With DFT-r2SCAN, we obtain for Li2CoSnS4 in Pc a one-dimensional rms displacement of Li atoms at 298 K of 0.145 Å, a one-dimensional rms displacement of Co atoms at 298 K of 0.108 Å, a one-dimensional rms displacement of Sn atoms at 298 K of 0.103 Å and a one-dimensional rms displacement of S atoms at 298 K of 0.113 Å.